First-principles data

As measured, Ba4Si23 (Pm-3n) has a Debye temperature of 370 K (clathrate type-I, calorimetric, heat capacity). When Ba4Si23 (space group Pm-3n) is calculated with r²SCAN (remark: metallic, and in good metals electrons carry most of the heat), the ratio of bulk to shear moduli (K/G) is 1.87, the speed of sound (longitudinal) is 6.24 km s⁻¹, the speed of sound (transverse waves) is 3.49 km s⁻¹, the average sound velocity is 3.88 km s⁻¹, the θ<sub>Debye</sub> is 422 K and the lower limit of lattice thermal conductivity is 0.98 W/mK.
We ran r²SCAN on CrSbS<sub>2</sub> (space group R-3m) (remark: metallic, and in good metals electrons carry most of the heat) and found that its ratio of bulk to shear moduli (K/G) is 3.01, its speed of sound (longitudinal) is 4.87 km s⁻¹, its speed of sound (transverse waves) is 2.34 km s⁻¹, its average sound velocity is 2.63 km s⁻¹, its θ<sub>Debye</sub> is 284 K and its lower limit of lattice thermal conductivity is 0.70 W/mK.